Simulation summary

Ca3Mo3O20Sc2Ta2 [C2/c]
functional: MPB, on r2SCAN with the gap of HSE06
shortest wavelength at which a waveguide's dispersion is anomalous: 596 nm

Mg2Mo3O8 [P6_3mc]
functional: MPB, on r2SCAN with the gap of HSE06
shortest wavelength at which a waveguide's dispersion is anomalous: 717 nm

vaterite BLuO3 [C2/c]
functional: MPB, on r2SCAN with the gap of HSE06
shortest wavelength at which a waveguide's dispersion is anomalous: 500 nm

Li2Mg2S3 [Imm2]
functional: MPB, on r2SCAN with the gap of HSE06
shortest wavelength at which a waveguide's dispersion is anomalous: 701 nm

Be2Ga2O7Sn [Cmc2_1], gap: own
functional: MPB, on r2SCAN with the gap of HSE06
shortest wavelength at which a waveguide's dispersion is anomalous: 654 nm

AlCuGeN4Si [Pc]
functional: MPB, on r2SCAN+rVV10 with the gap of HSE06
shortest wavelength at which a waveguide's dispersion is anomalous: 584 nm

garnet-type Li3Lu3O12Te2
functional: MPB, on r2SCAN with the gap of HSE06
shortest wavelength at which a waveguide's dispersion is anomalous: 563 nm

bixbyite Al2O3
functional: MPB, on r2SCAN with the gap of HSE06
shortest wavelength at which a waveguide's dispersion is anomalous: 511 nm

B4BaO7 [R32]
functional: MPB, on r2SCAN with the gap of HSE06
shortest wavelength at which a waveguide's dispersion is anomalous: 604 nm